Simulation summary

| compound | method | remark | energy of reaction with all species adsorbed separately [eV] |
|---|---|---|---|
| decomposition of chemisorbed or physisorbed AlFI to surface-bound AlI and F on Al/Rh-terminated RhAl(110) | rev-vdW-DF2 | this method puts whole depositions too far uphill; a pose with a barely broken bond is lower | 0.77 |